diffusion of H toward the bulk at the Si/Ti-terminated TiSi(210) surface, axes b < c < a, the most weakly bound atom of an adsorbed layer of 10.3 H atoms/nm² (10 per cell), with the others left on the surface, from its most stable site up to 2.15 Å deep to that 2.15 to 4.3 Å deep; BEEF-vdW on rescaled rev-vdW-DF2 geometries (remark: not checked against measurements; the saddle leads to a state with another adatom moved); overall ΔE‡ (no ZPE correction) 0.88 eV